compound; symmetry; method; transverse acoustic velocity vT in polycrystalline form [km/s]; θD^el [K]
GaInCu2Se2S2; No. 42; GGA-PBEsol; 2.319; 280.5